DFT results

crystal & symmetry & case & method & result \\
\hline
Ta4NiAl & P4/mcc & Ga substituting for Al, 1 in 4 & r2SCAN+SOC & density of states N(E) averaged over approximately E$_F$ ± 0.4 eV 0.679 states/eV per atom \\
orthorhombic Hg$_2$Zn$_5$Se$_7$ (mercury zinc selenide) & Imm2, no. 44 & substitutional Sb on the Hg site (Sb$_{Hg}$), substituted fraction x = 1/4 & r²SCAN & energy of substitution 1.9 eV \\